Calculated properties

[r2SCAN+rVV10 with HSE06 band edges] Rb2K2OI2 (I4/mmm), Ba_Rb defect, under the most favorable growth conditions for the defect (remark: further charges may be stable): E_form (E_F at midgap) = 0.61 eV
[r2SCAN with spin–orbit coupling] AuSb2S2 (P2_1/m), p-type transport (remark: The undoped crystal's own electrons and holes change the coefficient by 10 μV/K or more up to 10²¹ per cm³ at 300 K, up to 10²¹ at 600 K and up to 10²¹ at 900 K, and the second set's often at heavier doping and lower temperature too. Those values hang on the overlap, and on giving electrons and holes the same relaxation time. r2SCAN can close a real gap. HSE06 gives these bands no gap): Seebeck coefficient at 900 K and a carrier concentration of 1e+18 cm⁻³ = 5 uV/K, Seebeck coefficient at 900 K and a carrier concentration of 1e+19 cm⁻³ = 5 uV/K, Seebeck coefficient at 900 K and a carrier concentration of 1e+20 cm⁻³ = 5 uV/K, Seebeck coefficient at 900 K and a carrier concentration of 1e+21 cm⁻³ = 5 uV/K
[r2SCAN+rVV10 shifted to the HSE06 gap] C36H28N2NiO2 (P-1): direct absorption onset at α = 10 μm⁻¹ = 3.49 eV
[r2SCAN+rVV10 with HSE06 band edges] PbSe(110)/trigonal SiO2(01-11) heterojunction (remark: this method missed its lab check): conduction band lineup (PbSe measured from SiO2) = -4.04 eV
[r2SCAN] LaRuIrGa2 (I-4m2): V_zz at the Ir nucleus = 30.0 ×10²¹ V/m², asymmetry parameter η of the Ir EFG tensor = 0.00, Ir quadrupolar coupling constant C_Q (absolute value) = 592 MHz, highest NQR transition frequency for Ir = 296 MHz
[r2SCAN] amorphous titanium-tungsten-cobalt-nitrogen (28 at.% Ti, 28 at.% W, 27 at.% Co and 17 at.% N) (remark: a learned potential made the glass; the density missed its lab check): mean coordination by solid-angle shells = 11.350, mean bond length by solid-angle shells = 2.642 Å
[HSE06] marcasite-type RuP2 (Pnnm), Ge on P's site: charge-state transition level (1-/0) referenced to the VBM = 0.24 eV, charge-state transition level (1-/0) under the CBM = 0.82 eV
[r2SCAN+rVV10] RbAuNpTe3 (Cmcm): Au quadrupolar coupling constant C_Q (absolute value) = 75.0 MHz, highest NQR transition frequency for Au = 37.6 MHz